Simulation summary

gas-phase protolysis Ir(acac)3 + CH3OH → Ir(CH3O)(acac)2 + Hacac, Hacac: acetylacetone (enol), acac: acetylacetonate by transition-state theory with Eckart tunneling on ωB97M-V//ωB97X-D3(BJ) (remark: this method missed its lab check on rates; in ωB97M-V at 300 °C it's limited by the products' separation, so only an upper bound) => log10 per-collision reaction probability (HPL, 100 °C) -21.8, log10 per-collision reaction probability (HPL, 200 °C) -16.7, log10 per-collision reaction probability (HPL, 300 °C) -13.3, log10 per-collision reaction probability (HPL, 400 °C) -11.4
exchange reaction Ta(CH3)3Cl2(g) + GeH4(g) → TaH(CH3)3Cl(g) + GeH3Cl(g) by transition-state theory with Eckart tunneling on ωB97M-V//ωB97X-D3(BJ) (remark: not checked against measurements) => log10 per-collision reaction probability (HPL, 100 °C) -22.9, log10 per-collision reaction probability (HPL, 200 °C) -18.9, log10 per-collision reaction probability (HPL, 300 °C) -16.3, log10 per-collision reaction probability (HPL, 400 °C) -14.4
the gas-phase oxidative addition Ir(acac)(CO)2 + GeH4 → IrH(GeH3)(acac)(CO)2, acac: acetylacetonate by transition-state theory with Eckart tunneling on ωB97M-V//ωB97X-D3(BJ) (remark: this method missed its lab check on rates; may be far slower at low pressure) => log10 per-collision reaction probability (HPL, 100 °C) -13.4, log10 per-collision reaction probability (HPL, 200 °C) -11.4, log10 per-collision reaction probability (HPL, 300 °C) -10.1, log10 per-collision reaction probability (HPL, 400 °C) -9.2
exchange reaction WO(C2H5)F3(g) + Zn(C2H5)2(g) → WO(C2H5)2F2(g) + Zn(C2H5)F(g) by transition-state theory with Eckart tunneling on ωB97M-V//ωB97X-D3(BJ) (remark: not checked against measurements; overstated, as the saddle lies below the reactants) => log10 per-collision reaction probability (HPL, 100 °C) -6.5, log10 per-collision reaction probability (HPL, 200 °C) -6.6, log10 per-collision reaction probability (HPL, 300 °C) -6.6, log10 per-collision reaction probability (HPL, 400 °C) -6.7
gas-phase ligand exchange Ti(N(CH3)2)2Cl2 + SiH2Cl2 → Ti(N(CH3)2)Cl3 + SiH2ClN(CH3)2 by transition-state theory with Eckart tunneling on ωB97M-V//ωB97X-D3(BJ) (remark: not checked against measurements; a lower saddle may exist) => log10 per-collision reaction probability (HPL, 100 °C) -10.2, log10 per-collision reaction probability (HPL, 200 °C) -9.7, log10 per-collision reaction probability (HPL, 300 °C) -9.3, log10 per-collision reaction probability (HPL, 400 °C) -9.0